We ran BEEF-vdW on a neutral helium interstitial defect in Sr₄Au₅Ge₃ (space group No. 8) (36-atom host supercell) and found that its density of states within about 0.4 eV of the Fermi level is 0.335 states/eV per atom.

We ran HSE06 on 2H-SrNiO₃ and found that its energy of formation is -1.7 eV per atom.

When Sc₄C₃ (space group No. 220) is calculated with TASK, the theoretical widest gap near the Fermi level is 0.828 eV and the theoretical gap between filled and empty levels is 0.828 eV.

We ran PBEsol on Ca₃Lu₄O₉ (space group No. 146) and found that its bulk modulus is 131 GPa.

When Zr₃O₂Se₃Te (space group No. 8) is calculated with rev-vdW-DF2, the density of states within about 0.4 eV of the Fermi level is 0.190 states/eV per atom.

We ran r2SCAN on the (11-20) surface of In2Ga2P3As (space group P3m1) (6.0 Å film) and found that its theoretical band gap is 1.3 eV.

We ran HSE03 on a (0001)-oriented surface of Ta₄Mo₃ (space group No. 166) (film 13.1 angstroms in thickness) and found that its theoretical band gap is 0.0 eV.

We ran PBEsol on trilayer nickelate La₄Ni₃O₈ and found that its density of states within about 0.4 eV of the Fermi level is 0.334 states/eV per atom.

When WTiMo₂Se₇S (space group No. 1) (close dopant pair) is calculated with HSE06+D3(BJ) (remark: doubtful: it includes the strain energy of another functional's geometry), the interaction energy of the pair (negative for attraction) is 0.025 eV.

We ran r2SCAN on a (1 1 0)-oriented surface of Mg₂YAg (space group No. 216) (film 7.4 angstroms in thickness) and found that its density of states within about 0.2 eV of the Fermi level is 0.783 states/eV per atom.

When a (0 1 0)-oriented surface of LiSbS (space group No. 11) (film 10.9 angstroms in thickness) is calculated with HSEsol (remark: doubtful: the cells may differ in a second way, such as a distortion that only some of them made, so their differences needn't come from the stated change), the theoretical band gap is 0.0 eV.

When a beryllium-on-silicon substitution in reidite (ZrSiO₄) (space group No. 88) (1-in-4 replacement) is calculated with TM, the theoretical widest gap near the Fermi level is 3.493 eV and the theoretical gap between filled and empty levels is 0.129 eV. Experiment gives undoped ZrSiO4 (body-centred tetragonal, I41/amd) a band gap of 6.5 eV (approximate experimental value).